r2SCAN+rVV10 run on bare Ru(0001), reaction [C4H7O]* + HfCp(NMe2)3 → NMe2* + [C4H7O]Hf(C5H5)(NMe2)2* (HfCp(NMe2)3 = (cyclopentadienyl)tris(dimethylamido)hafnium) at a full inhibitor layer of butanal (bound by butanal → C4H7O* + ½ H2; 3.8 per nm²), 1.57 nm² cell (remark: an unconfirmed saddle) finished: Bader charge on the reacting Ru atom in the transition state = 0.13 e, Bader charge on the reacting O atom in the transition state = -1.19 e, Bader charge on the reacting Hf atom in the transition state = 2.36 e, Bader charge on the reacting N atom in the transition state = -1.14 e